Crystal & Symmetry & Theory & Phonon-limited current spin polarization P, maximized over direction [%] & Magnitude of the average transport spin polarization (electron–phonon scattering only) [%] & Smallest principal value of the phonon-limited resistivity tensor at 300 K [μΩ cm] \\
\hline
CrAuTe4 & P2/m & PBEsol & 0.00 & 0.00 & 78.23 \\